Calculated properties

According to rev-vdW-DF2//r²SCAN+rVV10, the removal of one surface atom as Mo(g) on initially bare Mo(110), after adsorbing 10.7 S per nm² (0.84 nm² cell) (remark: not checked against measurements; an upper bound) has a removal energy (at the easiest site found, with any ligands taken from the surface) of 6.62 eV.

At the r²SCAN-D4//ωB97X-D3(BJ) level, gaseous Hf(OEt) (name: ethoxohafnium) (remark: not checked against measurements) shows a vertical ionization energy of 6.15 eV and an adiabatic ionization energy of 6.01 eV.

According to DFT-PBEsol, RuAl (ruthenium aluminide) in Pm-3m (in shear on (001) along [100], other stresses relaxed) (remark: the same calculation in r2SCAN missed its lab check; in r2SCAN an instability sets in before the peak) has an ideal shear strength (first peak of the true stress) of 23.5 GPa.

According to DFT-r2SCAN, an O atom (bonded to 2 Ga and 1 Zn; 3.03 Å from the defect) at interstitial H (charge -1; as H on metal; nearest metals Zn at 1.7 Å, Zn at 1.7 Å, In at 2.6 Å, Ga at 3.3 Å and Zn at 3.3 Å) in InGaZnO4 with an amorphous structure (remark: such values missed their lab check; a learned potential made the glass; usually not the lowest form at this charge) has a quadrupole coupling C_Q of ¹⁷O of 4.48 MHz and a field-gradient asymmetry η of 0.51.

According to a mean-field microkinetic model on rev-vdW-DF2 (worse than guessing on published processes), thermal ALD of Ru on Ru(0001) from Ru3(CO)12, then O2, then H2 (doses: 10 Pa for 2 s then 100 Pa for 10 s then 100 Pa for 10 s, with 5 s purges) (remark: this model missed its lab check; the model has no sink for the precursor's carbon, so any that stays limits growth; unlimited, CVD-like growth from an endless supply of gas) has a net Ru growth per cycle (100 °C) of 5.0 atoms/nm² and a net Ru growth per cycle (200 °C) of 1200 atoms/nm².

At the unimolecular rate theory on ωB97M-V//PBE0-D3(BJ) level, gaseous BCl3 (10 Pa in 100 Pa of N2) (remark: this method missed its lab check on main-group rates) shows a log10 of an upper bound on the total one-step unimolecular decomposition rate in s⁻¹ (100 °C) of -56.2, a log10 of an upper bound on the total one-step unimolecular decomposition rate in s⁻¹ (200 °C) of -41.6, a log10 of an upper bound on the total one-step unimolecular decomposition rate in s⁻¹ (300 °C) of -32.2 and a log10 of an upper bound on the total one-step unimolecular decomposition rate in s⁻¹ (400 °C) of -25.6.

At the harmonic transition-state theory on r²SCAN+rVV10//rev-vdW-DF2 level, the reaction Al(CH3)3Cl* + Cu* → Al(CH3)2Cl* + Cu(CH3)* on Cu(111) (remark: the same calculation in rev-vdW-DF2 missed its lab check on barriers; the saddle is only one stage's, and another may be higher; a lower minimum than the products' lies just after the saddle; DFT didn't follow the whole path) shows a log10 of the backward rate constant in s⁻¹ (300 °C, per site at unit coverages) of 6.2.

According to HSE06 on r²SCAN+rVV10 geometries, nitrogen-deficient layered hexagonal Al0.67Sc0.33N (no buckling allowed) with Be at a cation fraction of 18.8% compensated by vacancies at 6.25% of the nitrogen positions (stress-free, one quasi-random Al23Sc16Be9N45 cell) (remark: not checked against measurements) has an energy relative to the wurtzite phase of 77.7 meV per formula unit.

At the r²SCAN molecular dynamics level, one impact of a neutral 5 eV F atom on rearranged form of amorphous SiO2 with F (incident along the normal, aimed at a point 0.1 Å from the highest Si atom, on a line that passes 0.89 Å from F 0.8 Å above the top and 0.10 Å from Si 0.4 Å below the top, slab at 0 K, depths below the host's highest atom, negative above it) (remark: one trajectory, not a mean; a learned potential made the glass) shows a gain in potential energy (at 1.3 fs) of -0.03 eV, a gain in potential energy (at 10.1 fs) of -0.07 eV, a gain in potential energy (at 19 fs) of 0.53 eV, a gain in potential energy (at 24.8 fs) of 1.69 eV, a gain in potential energy (at 32.3 fs) of 0.63 eV and a gain in potential energy (at 47 fs) of 1.00 eV.

At the DFT-r2SCAN level, an In atom (bonded to 5 O; 3.10 Å from the defect) at an O vacancy holding one H (charge -1; as H on metal; the missing O was bonded to 1 In and 2 Ga; nearest metals Ga at 1.9 Å, Ga at 2.1 Å, In at 2.2 Å, In at 3.5 Å and Ga at 3.7 Å) in amorphous In-Ga oxide (In:Ga = 1:1) (remark: such values missed their lab check, which had only other elements; a learned potential made the glass; metals trap two of the electrons, and in HSE06 such forms are almost never as stable as charge +1) shows a quadrupole coupling C_Q of ¹¹⁵In of 317 MHz and a field-gradient asymmetry η of 0.86.

According to r²SCAN ΔSCF on r²SCAN+rVV10 geometries, an F atom (bonded to C) of intact adsorbed CF on adsorbate-free (111) surface of CoSi2 with Si/Co/Si as its top three atomic layers (coverage 0.91 per nm²) (remark: not checked against measurements; at best metastable, as a reacted form is lower; a bond of the surface opens) has a core-level F 1s binding-energy shift (relative to F bonded to H in gaseous HF, after adding the adsorbate-free surface's work function) of -4.22 eV, an initial-state part of the F 1s shift (relative to F bonded to H in gaseous HF, after adding the adsorbate-free surface's work function) of 0.70 eV and a final-state (screening) part of the F 1s shift (relative to F bonded to H in gaseous HF, after adding the adsorbate-free surface's work function) of -4.92 eV.

At the B2GP-PLYP-D3(BJ)//ωB97X-D3(BJ) level, the gas-phase dissociation GaH(NEtMe) → Ga(NEtMe) + H (remark: not checked against measurements) shows a bond dissociation energy at 0 K of 1.24 eV.